DFT results

We ran r²SCAN on LaPt3Ga4 [P4/mmm] and found that its average Bader volume of La is 21.4 Å³, its average Bader volume of Pt is 24.5 Å³ and its average Bader volume of Ga is 14.1 Å³. When AuBe5-type Ni5Zr is calculated with r²SCAN, the average Bader volume of Zr is 12.5 Å³ and the average Bader volume of Ni is 12.2 Å³. When HfCu4Zn8 [I4/mmm] is calculated with r²SCAN, the average Bader volume of Hf is 15.6 Å³, the average Bader volume of Cu is 12.8 Å³ and the average Bader volume of Zn is 13.8 Å³. We ran r²SCAN on Ba2MgGa7 [P-4m2] and found that its average Bader volume of Ba is 26.6 Å³, its average Bader volume of Mg is 8.0 Å³ and its average Bader volume of Ga is 24.1 Å³. We ran r²SCAN on Hf4GaAl [P4/mcc] and found that its average Bader volume of Hf is 19.2 Å³, its average Bader volume of Ga is 21.4 Å³ and its average Bader volume of Al is 21.2 Å³. We ran r²SCAN on Au4Mg2Pd [I4/mmm, #139] and found that its average Bader volume of Mg is 6.0 Å³, its average Bader volume of Pd is 18.9 Å³ and its average Bader volume of Au is 24.2 Å³. We ran r²SCAN+rVV10 on S3Y4 [R-3m, #166] and found that its average Bader volume of Y is 20.2 Å³ and its average Bader volume of S is 26.8 Å³. We ran r²SCAN on Hf3Rh4As4 [Pm] and found that its average Bader volume of Hf is 13.5 Å³, its average Bader volume of Rh is 18.1 Å³ and its average Bader volume of As is 19.1 Å³. We ran r²SCAN on Ga2LaPd2 [P4/nmm, #129] and found that its average Bader volume of La is 22.1 Å³, its average Bader volume of Pd is 21.8 Å³ and its average Bader volume of Ga is 16.2 Å³. We ran r²SCAN+rVV10 on HoSbZr [I4/mmm, #139] and found that its average Bader volume of Ho is 18.8 Å³, its average Bader volume of Zr is 20.0 Å³ and its average Bader volume of Sb is 35.3 Å³. When Sr2Zn [C2/m, #12] is calculated with r²SCAN, the average Bader volume of Sr is 34.1 Å³ and the average Bader volume of Zn is 51.5 Å³. When Sr2Ag3InAl4 [P-4m2] is calculated with r²SCAN, the average Bader volume of Sr is 19.7 Å³, the average Bader volume of Ag is 30.5 Å³, the average Bader volume of In is 28.8 Å³ and the average Bader volume of Al is 16.5 Å³.